[r2SCAN+rVV10] SiMe3F adsorbed on Si(111), with one H on each top Si atom, 0.87 intact molecules per nm²: adsorbate charge state from Bader charge analysis (net charge, electron gain negative) = -0.02 e, change in vacuum level on adsorption = 0.50 eV
[r2SCAN+rVV10] a free-standing (111) film of 5 cation layers cut from polar orthorhombic (Pca21) ZrO2, polar axis c, with 2 × (F⁻ added on the positive face and O replaced by F on the negative face) per 46 Å² cell (remark: not checked against measurements; includes the effect of the field from its faces' net charge): excess normal force per unit width per face along the 7.17 Å cell edge (positive in tension) = 3.26 N/m, excess in-plane normal force per unit width per face perpendicular to the 7.17 Å cell edge (positive in tension) = 2.97 N/m, absolute excess shear stress per surface along the 7.17 Å lattice vector = 0.95 N/m
[r2SCAN+rVV10] hydrogenated amorphous silicon carbonitride (SiCN:H) with 39% H (modelled as Si36N22C28H54), reaction Si-N + H2 → Si-H + H-N of one molecule with one Si-N bond, at one 1.78 Å bond picked as typical, with the attacked Si bonded to 3 N and 1 C, and the leaving N to 3 Si at angles of 120° and 125° to the bond (remark: this method missed its lab check on reaction energies; the glass is a bond-switching model): energy of reaction from the separated gas molecule and glass, negative when energetically favored = 1.00 eV
[ωB97M-V/SMD//B3LYP-D4] aqueous OH⁻ etch step on SiN_x (cage cluster Si₄(NH)₆, Si-N bond broken at corner SiH-NH, other corners H-passivated), microsolvated by 3 extra waters, 1 mol/L etchant, associative route (remark: this method missed its lab check; ωB97M-V's Si-N barriers are far below those from measured etch rates): ΔG‡(25 °C, largest rise from reactants or any earlier minimum) = 45.1 kJ mol⁻¹, log10 of the per-bond transition state theory rate in s⁻¹ at 25 °C in 1 M etchant = 4.9, log_10 of the per-bond second-order Eyring rate constant (M⁻¹ s⁻¹) at 25 °C in the dilute limit = 4.9
[DLPNO-CCSD(T)/CBS//B3LYP-D4 plus ωB97M-V/SMD solvation] aqueous reaction H2O2 + H10OSi5 (SMILES O[SiH]1[SiH2][SiH2][SiH2][SiH2]1) → H2O + H10O2Si5 (SMILES O[SiH]1O[SiH2][SiH2][SiH2][SiH2]1), in pure water, 1 M undissociated molecules, continuum solvation only (remark: checked against only a few measurements): Gibbs free energy change for the reaction at 25 °C = -532.2 kJ mol⁻¹
[HISS] fluorine interstitial defect in a-In-Ga-O, In/Ga = 1/1, fluoride site in the -1 state, F bound to 2 Ga (1.96, 1.96 Å), EF at the CB edge, ref. ½F₂ (remark: a learned potential made the glass; not checked against measurements; one site in one model): E^f (q = -1) = -3.20 eV
[PBE0-D3(BJ)//ωB97X-D3(BJ)] gaseous MoOCl(NMe2), name: chloro(dimethylamido)oxomolybdenum (remark: not checked against measurements; a ground state's spin is unsure): vertical ionization energy = 7.76 eV, adiabatic ionization potential = 7.37 eV, vertical first electron affinity = 1.03 eV, adiabatic electron affinity EA_ad = 1.23 eV
[RPBE] Rh monomer on bare NiAl(110) (remark: the same calculation in r2SCAN+rVV10 missed its lab check on barriers): adatom migration barrier for hopping in the most favourable direction = 0.433 eV
[LAK on r2SCAN geometries] amorphous InGaZnO4 of low density (4.75 g/cm³), O atom (bonded to 2 In, 1 Ga and 1 Zn at 1.86 to 2.56 Å), defect-free, quenched sample 3 (remark: such values missed their lab check; a learned potential made the glass; the sign means little, as η is near 1): nuclear quadrupole coupling constant C_Q of ¹⁷O = -2.85 MHz
[ωB97X-D3(BJ)] WO₂Cl₂ + CH₄ → W(CH₃O)(OH)Cl₂ (addition, gas phase): internuclear distance R(H-C) of the ruptured bond in the reaction product = 4.72 Å, residual H···C Mayer bond order in the product after cleavage of that bond = 0.00, distance between the newly bonded H and O atoms in the product = 0.97 Å, Mayer's bond order for the new hydrogen-oxygen bond in the reaction product = 0.93, distance between the newly bonded C and O atoms in the product = 1.42 Å, Mayer's bond order for the new carbon-oxygen bond in the reaction product = 0.86
[r2SCAN+rVV10] 2H-MoS2 in P63/mmc, Li on Mo's site: lithium Bader net charge at a total defect charge of 0 = 0.88 e, lithium Bader net charge at a total defect charge of -1 = 0.88 e, lithium Bader net charge at a total defect charge of -2 = 0.88 e, lithium Bader net charge at a total defect charge of -3 = 0.88 e
[DFT-HSE06] Si dangling bond (backed by two Si and one O) with added Cl near the interface of HfO2/SiO2 on Si(001), 0.6 Å into the silicon from its upper (001) interface with SiO₂ (interface 1) (remark: one site in one model): total spin magnetic moment (q = 0) = 0.00 Bohr magnetons, d(Cl–Si), shortest bond of the Cl atom, q = 0 = 2.077 Å, IAO partial charge on Cl (charge state 0) = -0.28 e
[ωB97M(2)//PBE0-D3(BJ)] gas-phase reaction ZrH3 → ZrH2 + H (remark: not checked against measurements; a ground state's spin is unsure): bond dissociation energy at 298 K (as an enthalpy) = 305.0 kJ mol⁻¹
[ωB97M-V//ωB97X-D3(BJ)] gas-phase dissociative electron attachment e⁻ + TaCl5(NCMe) → TaCl5⁻ + MeCN, NCMe: acetonitrile (remark: not checked against measurements): thermodynamic energy threshold E_thr at 0 K = -1.88 eV
[ωB97M-V//ωB97X-D3(BJ)] exchange reaction GeCl₄(g) + Al(CH₃)₃(g) → GeCl₃CH₃(g) + Al(CH₃)₂Cl(g) (remark: not checked against measurements): enthalpy change of the reaction at 298 K = -123.3 kJ mol⁻¹, molar Gibbs energy change on reaction at 100 °C and a pressure of 1 bar = -129.4 kJ mol⁻¹, molar Gibbs energy change on reaction at 200 °C and a pressure of 1 bar = -131.3 kJ mol⁻¹, molar Gibbs energy change on reaction at 300 °C and a pressure of 1 bar = -133.1 kJ mol⁻¹, molar Gibbs energy change on reaction at 400 °C and a pressure of 1 bar = -135.0 kJ mol⁻¹
[PBEsol ΔSCF on r2SCAN+rVV10 geometries] (0001)-oriented β-Si₃N₄ with surface concentrations of 6.0 × 10¹⁴ NH₂/cm² and 6.0 × 10¹⁴ NH/cm², C atom (in C9H17N2Zr; bonded to H, 2 C and Zr; one of 5 alike) of the adsorbed product of the step N-H* + ZrCp(NMe2)3 → N-Zr(C5H5)(NMe2)2* + HNMe2, θ = 0.67 nm⁻² (remark: not checked against measurements; the product may have lower forms): core-level C 1s binding-energy shift (relative to C bonded to H, 2 C and Zr in gaseous ZrCp(NMe2)3) = -0.90 eV
[r2SCAN+rVV10] organosilicate glass (SiCOH) with one methyl group to each Si (modelled as Si22C22O33H66), one CO molecule, at one cell's bottleneck, centred 1.76 Å from the nearest atom of the undisturbed glass, closest contact O to H 2.34 Å, at the transition state (remark: the glass is a bond-switching model): atoms-in-molecules (AIM) net molecular charge = -0.02 e, molecular bond length = 1.139 Å, maximum displacement d_max of any glass atom = 1.24 Å, energy cost of deforming the glass = 0.23 eV
[DFT-r2SCAN] sinoite (N₂OSi₂), O vacancy adjacent to the H interstitial, most stable geometry for each charge state (remark: one charge would lose its carrier to a band; not checked against measurements): (−/2−) level relative to the valence band maximum = 5.68 eV, rate of change with pressure of ET − EV for the (-1/-2) level = 38 meV/GPa, linear pressure coefficient of E_CBM − ε(-1/-2) = 28 meV/GPa
[r2SCAN+rVV10] a 5-atom Ti cluster on bare cubic TaN(100), distorted, unreacted with the surface (remark: this method missed its lab check; a larger cell may hold a lower, longer shape; rests on an intact structure that is metastable against reacting with the surface; the slab's magnetism may be an artefact; a soft, vacancy-free slab, unlike the real crystal): energy of the heaped or upright form less the flat-lying form = 0.50 eV
[LC-ωPBE-D3(BJ)/SMD//B3LYP-D4 with no outer waters] the aqueous equilibrium [Ga(H2O)6]³⁺ + C5H7O2⁻ ⇌ [Ga(C5H7O2)(H2O)4]²⁺ + 2 H2O, ligand, in any protonation state: acetylacetonate (remark: the same calculation in ωB97M-V/SMD missed its lab check; the method's mean absolute error on like measurements is 8.8 log units): log10 of the stability constant at 25 °C = 25.1
[ωB97M-V/SMD//B3LYP-D4] first transition state in the aqueous oxidation of the Si-Ge bond of SiH3-GeH3 (a cluster model of SiGe) by HO2⁻, 3 further explicit waters, etchant at 1 mol/L, multistep oxidation; at this point: Si-O forms: Si-Ge Wiberg bond order (bond to the leaving group) = 0.99, intrinsic atomic orbital partial charge on the central silicon atom = 0.48 e, net atomic charge of the leaving Ge from IAO population analysis = 0.21 e, Wiberg bond index of the forming Si–O bond = 0.13
[r2SCAN-D4//ωB97X-D3(BJ)] the gas-phase dissociative electron attachment e⁻ + WCl2Br3 → WCl2Br2 + Br⁻ (remark: not checked against measurements): thermodynamic energy threshold E_thr at 0 K = -1.08 eV
[r2SCAN+rVV10] surface obtained from bare a-HfO₂ by exchanging 2.5 O per nm² for 2 Br apiece, 1.20 nm² supercell (remark: a rebuilt layer, which a real surface needn't reach; one patch of a glass that a learned potential made): valence band edge of the top half of the slab, referenced to the vacuum level = -6.94 eV, vacuum-referenced CBM projected on the upper half of the slab = -3.33 eV
[ωB97X-D3(BJ)] gaseous Si(CH2SiMe3)Cl3, name: trichloro(trimethylsilylmethyl)silane: zero-point energy = 3.963 eV
[LAK ΔSCF on r2SCAN geometries] amorphous GaZnO_x (Ga/Zn = 1/1), O atom (neighbours Ga at 1.83 Å (which has 4 O), Ga at 1.91 Å (3 O), Zn at 1.95 Å (4 O); 2.62 Å from the defect) at interstitial H (charge -1; as H on metal; nearest metals Ga at 1.6 Å, Zn at 2.4 Å, Ga at 3.0 Å, Ga at 3.2 Å and Zn at 3.3 Å) (remark: not checked against measurements; a learned potential made the glass; usually not the lowest form at this charge; without the cell's charged background, about 0.2 eV higher per unit of positive charge): O 1s core-level binding energy shift relative to the O average in the defect-free film = 0.07 eV
[PBEsol on rescaled r2SCAN geometries (VASP)] Ge in Fd3̄m, B replacing Ge at the coherent twin interface with (111) twin plane, in the q = -1 charge state (remark: not checked against measurements): ΔE_seg (site adjacent to the fault plane, nearest position, negative = segregation favored) = 0.066 eV, segregation energy at the lowest-energy site near the fault (negative = bound) = 0.003 eV
[transition-state theory on r2SCAN+rVV10] clean TiN(100) surface, MoOCl4 adsorbed on a full inhibitor layer of acetylacetone (enol) (bound by Hacac → C5H7O2* + ½ H2; 3.4 per nm²), surface cell area 1.78 nm² (remark: not checked against measurements; each molecule is taken to wait as the bound ion; its electronic state is in doubt; the adsorbed precursor is ionized, so this holds only at about one per cell; with estimated vibrations): molecular desorption activation energy from the local Arrhenius slope at 400 °C = 2.59 eV, log₁₀ of the Arrhenius prefactor for desorption of the intact molecule, in s⁻¹, at 400 °C = 16.6, 250 °C rate constant for desorption as the intact molecule, as log10(k/s⁻¹) = -8.4, 400 °C rate constant for desorption as the intact molecule, as log10(k/s⁻¹) = -2.8, 550 °C rate constant for desorption as the intact molecule, as log10(k/s⁻¹) = 0.7
[B3LYP-D4/C-PCM] aqueous cleavage of the Si-O bond of Si(OH)3-OAl(OH)3⁻ (a cluster model of a silicate of Al) by OH⁻, microsolvated by 3 extra waters, 1 mol/L etchant, associative route (remark: this method missed its lab check; continuum solvation is poor at so high a charge; the metal has fewer neighbors than in many solids, so may react far more easily than its film; the metal may hold too few waters; forms with a further bridge, which can be much lower, were left out): increase in Gibbs energy at 25 °C across the pair of points setting the barrier in ωB97M-V = 81.6 kJ mol⁻¹
[RPBE//rev-vdW-DF2] CH₃C(O)CHC(CH₂)O ligand transfer from adsorbed Rh(CH₃C(O)CHC(CH₂)O)(acac) to the Rh(211) surface leaving adsorbed Rh(acac), acac: acetylacetonate: Ea from the adsorbed reactant = 0.96 eV
[ωB97M(2)//PBE0-D3(BJ)] gas-phase reaction BMe2(OtBu) → BMe2 + OtBu (remark: not checked against measurements): bond dissociation energy at 298 K (as an enthalpy) = 568.0 kJ mol⁻¹
[transition-state theory on r2SCAN+rVV10] clean Ru(0001) surface, reaction Ru(cymene)(chd) → C16H21Ru* + H* (by C-H scission; Ru(cymene)(chd) = (1,3-cyclohexadiene)(p-cymene)ruthenium) at a full inhibitor layer of butanethiol (bound by BuSH → C4H9S* + ½ H2; 5.7 per nm²), 1.57 nm² supercell, gas pressure 10 Pa (remark: not checked against measurements; from a constrained structure, not a true saddle; the final products' energy is unknown; with estimated vibrations): log10 of the net rate per site in s⁻¹ at 150 °C, for this reaction in the absence of competing ones = -71.6, log10 of the net rate per site in s⁻¹ at 250 °C, for this reaction in the absence of competing ones = -58.4, log10 of the net rate per site in s⁻¹ at 350 °C, for this reaction in the absence of competing ones = -49.5
[transition-state theory on HSE06-D3(BJ)//r2SCAN+rVV10] amorphous WO₃ with 4.1 OH/nm² (model of the native oxide on W), reaction O-H* + Ru(dmpd)2 → O-Ru(dmpd)* + Hdmpd (Ru(dmpd)2 = bis(2,4-dimethylpentadienyl)ruthenium), 1.46 nm² supercell, gas pressure 10 Pa (remark: not checked against measurements; one patch of a glass that a learned potential made): Arrhenius-form activation energy for release of the gaseous product from the surface at 250 °C = 0.89 eV, log10 of the desorption rate constant of the gaseous product in s⁻¹ at 250 °C = 11.4